Calculated properties

monoclinic Bi2SSeTe (P21/m) | LDA | atomic volume 28.9 Å^3/atom
tetragonal Cs2Li4Br5Cl (I-42m) | r²SCAN | a 5.987 Å | cell length c 19.53 Å | theoretical density 3.457 g/cm³ | mean NN distance 2.680 Å | min. Cl–1NN distance 2.395 Å | longest Cl–neighbour distance in the first coordination sphere 2.395 Å
monoclinic Li5CuO4 (C2/m) | mBJ | conduction-band effective mass 1.52 m_e
ZnO2 (Pa-3), +2% biaxial strain in the (001) plane | PET-OMat-S (machine-learned potential) | strain energy 4.620 meV atom⁻¹ | mean in-plane normal stress in the tension-positive convention 3.496 GPa
tetragonal Rb5KO2Te (P4/mmm) | r²SCAN | min. optical phonon freq. at Γ (imag. as negative) 36.21 cm^-1
cubic BaNa2Mg (Fm-3m) | PBEsol | bulk elastic modulus 13 GPa
tetragonal WSiO4 (I41md), cell parameters taken from RuWO4 | r²SCAN | mean NN distance 1.813 Å | mean distance d_avg of the 6 nearest atoms from the Si site 1.906 Å
tetragonal Sr3PbSe4 (P4/mmm) | HSE06 | calculated Eg 1.79 eV
cubic PtMg2 (Fm-3m) | r2SCAN+SOC | atomic volume 20.0 Å^3/atom
cubic NaCaBi (F-43m) | SCAN | calculated Eg (direct) 1.427 eV
monoclinic Ba4SbI5 (C2/m) | PBEsol | calculated Eg 1.29 eV
monoclinic CdAl4O7 (C2/c) | r2SCAN+D4 | largest normal-mode wavenumber at the simulation cell's Brillouin-zone center 933.3 cm^-1
cubic MnCo3Se4 (P-43m) | PBEsol+DMFT | maximum long-time d-shell magnetic moment in the paramagnetic phase 4.504 μB | highest instantaneous on-site magnetic moment of the d electrons 4.552 μB
tetragonal Hf2Nb2Zn (I4/mmm) | r²SCAN | resistivity ρ at 300 K 38.0 micro-ohm cm
rhombohedral Ba2AgAs (R-3m) | TASK | conduction-band effective mass 0.41 m_e
monoclinic As4Se3Te3 (Cm), under biaxial strain of -1% in the (100) plane | M08-SO | calculated Eg 2.45 eV [experiment: unstrained As2Se1.5Te1.5 (alloy, amorphous): optical gap = 0.94 eV (optical absorption edge)]